Computed values

In3PAs2 (No. 156)
functional: GFN1-xTB (tight binding)
minimum optical phonon frequency ω_min at the Γ point (imaginary modes negative): 19.37 cm-1

ScInAl2As4 (P3m1)
functional: LDA
computed energy gap: 0.51 eV

vanadium(IV) oxide(R)
functional: LDA
elastic tensor component C33: 456.2 GPa
elastic tensor component C44: 141.7 GPa
Hill-averaged Poisson ratio: 0.307

Li2TaNbO6 (No. 83)
functional: PBE
harmonic average of the effective mass of holes over crystal directions: 1.753 m0

ZrTiPt2Si4 (No. 6), (010) biaxial strain, ε = +1.5%
functional: PBE
V/N: 15.5 Å³ per atom

Fe7Co5Ni2 (No. 10), (001) biaxial strain, ε∥ = +2%, ε⊥ = 0
functional: PBEsol
average distance from each atom to its closest neighbor: 2.435 Å
minimum distance from Co to its nearest neighbors: 2.406 Å
maximum distance from Co to its first-shell neighbors: 2.912 Å

alpha-cadmium indium selenide, (001) biaxial strain, ε∥ = +1%, ε⊥ = 0
functional: LDA
harmonic average of the effective mass of holes over crystal directions: 0.740 m0

Sn2ZrTiO6 (No. 25), uniaxial ε_[001] = +3%, ε⊥ = 0
functional: PBE
average distance from each atom to its closest neighbor: 2.005 Å
minimum distance from Ti to its nearest neighbors: 1.711 Å
maximum distance from Ti to its first-shell neighbors: 1.711 Å